## Mg2Pt3Al2 [R-3m]
r2SCAN meta-GGA results
Pt–Al nearest-neighbor distance: 2.54 angstrom
Mg–Pt nearest-neighbor distance: 2.75 angstrom

## tetragonal Rh4LaAs3 [P4/mmm, tetragonal]
r2SCAN meta-GGA results
remark: metallic, and in good metals electrons carry most of the heat
Pugh's ratio B/G: 3.82
longitudinal speed of sound: 4.38 km/s
shear-wave speed cs: 1.93 km/s
average sound velocity: 2.18 km/s
θD: 248 K
minimal lattice thermal conductivity (k_min): 0.67 W/(m·K)